DFT-r2SCAN gives trigonal Pb3Hg5Te8 in P3m1, #156 a density of 6.926 g/cm³, a mean distance to the nearest neighbour of 2.907 Å, a lattice constant a of 4.651 Å, a lattice constant c of 33.85 Å and a mean distance from the Te site to its first shell of neighbours of 2.941 Å. PET-MAD-S 1.6 (machine-learned potential) predicts that orthorhombic Ni4V2Ge5 in Ibam, #72 (-1% uniaxial strain along [100]) has a volume of 13.7 Å³/atom. DFT-HSE06 predicts that rhombohedral Mg3Sc2O6 in R3m, #160 (on the lattice of Mg3Ga2O6) has a mean distance to the nearest neighbour of 1.923 Å and a mean distance from the Sc site to its first shell of neighbours of 2.036 Å. PET-OMAD-S (machine-learned potential) predicts that cubic HfGa12 in Fm-3m, #225 has a lowest optical phonon at the zone centre (negative if imaginary) of -85.48 cm⁻¹. rSCAN predicts that rhombohedral CrGaB2O6 in R-3, #148 (+2.25% uniaxial strain along [0001], other dimensions held) has a largest spin moment on one atom of 2.748 μB. As measured, InAs (F-43m) has a shear modulus of 28 GPa and a Young's modulus of 74 GPa. HSEsol predicts that rock-salt InAs in Fm-3m has a density of states within about 0.2 eV of the Fermi level of 0.471 states/eV per atom, a mean Fermi velocity of 9.192 10⁵ m/s, a shear modulus (Hill average) of 33.19 GPa, a Young's modulus (Hill average) of 87.38 GPa, an elastic constant C12 of 37.12 GPa and an elastic constant C44 of 20.85 GPa. DFT-PBEsol predicts that orthorhombic Ti5MoFe6 in Immm, #71 (+1.2% uniaxial strain along [100]) has a volume of 12.5 Å³/atom. DFT-PBEsol predicts that orthorhombic CsKSb3 in Fmmm, #69 has a volume of 41.2 Å³/atom.